DFT results

At the WC level, PdGe2 (space group Cmce) (+4.5% uniaxial strain along [001]) shows a near-Fermi-level density of states (DOS, window half-width ≈ 0.4 eV) of 0.370 states/eV per atom.